dissociation of adsorbed SiH2I2 into adsorbed SiH2I and adsorbed I on Ni-terminated δ-Ni2Si(100), axes ordered b < a < c, at a CO precoverage of 5.7 nm⁻², 1.05 nm² cell / rev-vdW-DF2 (remark: the layer rearranges into a higher form than its reference, and a lower one may exist) / Si-I distance in the transition state (breaking bond): 3.51 Å / magnitude of the transition state's imaginary frequency (rigid slab): 124 cm-1 / net Bader charge on the adsorbate in the transition state: -0.18 e / zero-point correction to the forward barrier: 0.00 eV
SiCl4 adsorbed on Si-terminated PtSi(011) (axes b < a < c) precovered with 5.1 Cl per nm², 1.58 nm² cell / RPBE//rev-vdW-DF2 (remark: the same calculation in rev-vdW-DF2 missed its lab check on clean surfaces) / adsorption energy (negative if bound): 0.14 eV / change in adsorption energy from the clean surface (positive if weaker): -0.10 eV